{"formula": "Ti10BC5Si4", "sg": "P2/m", "xc": "HSE", "remark": "doubtful: it includes the strain energy of another functional's geometry", "excess enthalpy over a mechanical mixture of R-3m Ti5C3Si2 and R-3m Ti5B3Si2 [meV per atom]": -9.654}